We ran r2SCAN+D4 on Sr₄BiBr₅ (C2/m) and found that its atomic volume is 38.2 A^3/atom.
When a neutral Se vacancy (next to 2 Cr and 1 Mn) in a sheet of CrMnSe4 (36-atom cell) is calculated with r2SCAN+rVV10, the work function is 5.77 eV.